Computed values

sphalerite ZnSe, antisite selenium on the zinc sublattice, in the q = 0 charge state
functional: r²SCAN
remark: such values missed their lab check, which had only other elements
initial-state Se 3d core-level shift ΔEB with respect to the perfect crystal for the atom at 0.0 Å from the defect centre: 0.95 eV
initial-state contribution to the Se 3d XPS binding-energy shift from the pristine crystal, averaged over 3 atoms 2.6 Å from the defect centre: 0.38 eV
initial-state Se 3d core-level shift ΔEB with respect to the perfect crystal for the atom at 3.3 Å from the defect centre: -0.89 eV
initial-state contribution to the Zn 2p XPS binding-energy shift from the pristine crystal, averaged over 3 atoms 3.5 Å from the defect centre: 0.01 eV
initial-state contribution to the Se 3d XPS binding-energy shift from the pristine crystal, averaged over 3 atoms 4.0 Å from the defect centre: 0.05 eV
initial-state contribution to the Zn 2p XPS binding-energy shift from the pristine crystal, averaged over 5 atoms 4.2 Å from the defect centre: 0.10 eV